{"compound": "Ti5Mn3", "space_group": "P4/mmm", "method": "GGA-PBEsol", "reflectance at 589 nm [%]": 61.17, "refractive index at 589 nm": 4.617, "extinction coefficient at 589 nm": 4.001, "refractive index at 193 nm": 0.626, "extinction coefficient at 193 nm": 2.278}
{"compound": "NiPdSi2", "space_group": "P4mm", "method": "mTASK", "reflectance at 589 nm [%]": 50.46, "refractive index at 589 nm": 3.449, "extinction coefficient at 589 nm": 2.838, "refractive index at 193 nm": 1.927, "extinction coefficient at 193 nm": 2.167}
{"compound": "tetragonal Ir2HgGa", "space_group": "No. 131", "method": "r²SCAN", "remark": "doubtful", "reflectance at 589 nm [%]": 51.05, "refractive index at 589 nm": 3.183, "extinction coefficient at 589 nm": 2.918, "refractive index at 193 nm": 2.350}
{"compound": "CrRhNi2", "space_group": "F222", "system": "-1.2% biaxial strain in the (001) plane", "method": "r²SCAN", "remark": "doubtful", "reflectance at 589 nm [%]": 64.80, "refractive index at 589 nm": 2.911, "extinction coefficient at 589 nm": 4.217, "refractive index at 193 nm": 0.870, "extinction coefficient at 193 nm": 2.190}
{"compound": "TaNiGe", "space_group": "Imm2", "method": "r²SCAN", "reflectance at 589 nm [%]": 51.57, "refractive index at 589 nm": 3.953, "extinction coefficient at 589 nm": 2.849, "refractive index at 193 nm": 2.188, "extinction coefficient at 193 nm": 2.296}
{"compound": "orthorhombic ordered Mg0.2Cd0.4Zn0.4O", "space_group": "No. 21", "method": "r²SCAN", "reflectance at 589 nm [%]": 12.81, "refractive index at 589 nm": 2.033, "extinction coefficient at 589 nm": 0.356, "refractive index at 193 nm": 1.930, "extinction coefficient at 193 nm": 0.472}
{"compound": "tetragonal Mg2Y3", "space_group": "No. 123", "system": "P = 4.5 GPa", "method": "r²SCAN", "reflectance at 589 nm [%]": 52.34, "refractive index at 589 nm": 2.947, "extinction coefficient at 589 nm": 3.025, "extinction coefficient at 193 nm": 1.585}
{"compound": "tetragonal YPd5Se", "space_group": "No. 123", "system": "-1.5% strain applied along the [001] axis", "method": "r²SCAN", "reflectance at 589 nm [%]": 50.84, "refractive index at 589 nm": 2.784, "extinction coefficient at 589 nm": 2.887, "refractive index at 193 nm": 1.266, "extinction coefficient at 193 nm": 1.727}
{"compound": "rhombohedral AgYS2", "space_group": "No. 160", "method": "HSE06+BSE", "reflectance at 589 nm [%]": 22.52, "refractive index at 589 nm": 2.806}
{"compound": "GaAlBi2", "space_group": "Ama2", "method": "GGA-PBEsol", "reflectance at 589 nm [%]": 40.22, "refractive index at 589 nm": 3.567, "extinction coefficient at 589 nm": 1.734, "refractive index at 193 nm": 0.678, "extinction coefficient at 193 nm": 1.996}
{"compound": "Hg2SeTe", "space_group": "Pmmn", "method": "r²SCAN", "reflectance at 589 nm [%]": 48.28, "refractive index at 589 nm": 4.305, "extinction coefficient at 589 nm": 2.270, "refractive index at 193 nm": 1.132, "extinction coefficient at 193 nm": 1.439}
{"compound": "Ga6As3P2Sb", "space_group": "Cm", "system": "+3% uniaxial strain along [001]", "method": "GGA-PBEsol", "reflectance at 589 nm [%]": 43.96, "refractive index at 193 nm": 0.991, "extinction coefficient at 193 nm": 2.484}
{"compound": "cubic Y4P3Bi", "space_group": "No. 221", "method": "LDA", "reflectance at 589 nm [%]": 37.16, "refractive index at 589 nm": 3.067, "extinction coefficient at 589 nm": 1.727, "refractive index at 193 nm": 1.619, "extinction coefficient at 193 nm": 2.165}
{"compound": "gamma′-tetracobalt nitride", "system": "P = 16 GPa", "method": "vdW-DF2", "reflectance at 589 nm [%]": 56.43, "refractive index at 589 nm": 2.542, "extinction coefficient at 589 nm": 3.285, "refractive index at 193 nm": 1.120, "extinction coefficient at 193 nm": 2.264}
{"compound": "B11 TiAu", "method": "r²SCAN", "reflectance at 589 nm [%]": 57.26, "refractive index at 589 nm": 3.560, "extinction coefficient at 589 nm": 3.539, "refractive index at 193 nm": 1.342, "extinction coefficient at 193 nm": 2.372}
{"compound": "orthorhombic NbZr2TiN2", "space_group": "No. 38", "system": "using the HfZr2TiN2 cell parameters", "method": "r²SCAN", "reflectance at 589 nm [%]": 49.71, "refractive index at 589 nm": 3.325, "extinction coefficient at 589 nm": 2.782, "refractive index at 193 nm": 1.723, "extinction coefficient at 193 nm": 2.142}
{"compound": "tetragonal ordered CdSnS0.5Te1.5", "space_group": "No. 123", "system": "using the Pb2Sn2STe3 cell parameters", "method": "GGA-PBEsol", "reflectance at 589 nm [%]": 56.74, "refractive index at 589 nm": 3.592, "extinction coefficient at 589 nm": 3.482, "refractive index at 193 nm": 1.328, "extinction coefficient at 193 nm": 1.757}
{"compound": "tetragonal Pt3Ni3GeSi2", "space_group": "No. 119", "system": "P = 6 GPa", "method": "GGA-PBEsol", "reflectance at 589 nm [%]": 59.79, "refractive index at 589 nm": 2.291, "extinction coefficient at 589 nm": 3.458, "refractive index at 193 nm": 1.655, "extinction coefficient at 193 nm": 1.705}
{"compound": "In4Al2Sb3As3", "space_group": "P-4m2", "system": "+1.2% biaxial strain in the (001) plane", "method": "GGA-PBEsol", "reflectance at 589 nm [%]": 39.80, "refractive index at 589 nm": 3.951, "refractive index at 193 nm": 0.807, "extinction coefficient at 193 nm": 2.190}
{"compound": "monoclinic Ba2RuCoO6", "space_group": "No. 12", "system": "using the Sr2RuCoO6 cell parameters", "method": "r²SCAN", "remark": "doubtful", "reflectance at 589 nm [%]": 27.50, "refractive index at 589 nm": 2.513, "extinction coefficient at 589 nm": 1.235, "refractive index at 193 nm": 1.545, "extinction coefficient at 193 nm": 1.008}
{"compound": "orthorhombic Ni2In", "space_group": "No. 63", "system": "uniaxial [100] strain of +3%, laterally clamped", "method": "r²SCAN", "reflectance at 589 nm [%]": 53.92, "refractive index at 589 nm": 1.914, "extinction coefficient at 589 nm": 2.850, "refractive index at 193 nm": 1.208, "extinction coefficient at 193 nm": 2.254}
{"compound": "Hg3CdS2Se2", "space_group": "Cmm2", "method": "TM", "reflectance at 589 nm [%]": 29.75, "refractive index at 589 nm": 3.188, "extinction coefficient at 589 nm": 0.784, "refractive index at 193 nm": 2.097, "extinction coefficient at 193 nm": 1.480}
{"compound": "cubic CuVO3", "space_group": "No. 204", "system": "(111) biaxial strain, ε = +0.8%", "method": "r²SCAN", "reflectance at 589 nm [%]": 30.53, "refractive index at 589 nm": 1.479, "extinction coefficient at 589 nm": 1.540, "refractive index at 193 nm": 1.622, "extinction coefficient at 193 nm": 1.102}
{"compound": "hexagonal NdRh6Ge4", "space_group": "No. 187", "system": "P = 4 GPa", "method": "GGA-PBEsol", "reflectance at 589 nm [%]": 52.46, "refractive index at 589 nm": 3.448, "extinction coefficient at 589 nm": 3.038, "refractive index at 193 nm": 1.829, "extinction coefficient at 193 nm": 1.997}